Sn2La4P (space group C2/m) by DFT-r2SCAN (remark: metallic, and in good metals electrons carry most of the heat) -> bulk/shear modulus ratio 1.77, vl 3.83 km s⁻¹, shear wave velocity 2.18 km s⁻¹, average sound velocity 2.42 km s⁻¹, ΘD 227 K, minimal lattice thermal conductivity (k_min) 0.45 W m⁻¹ K⁻¹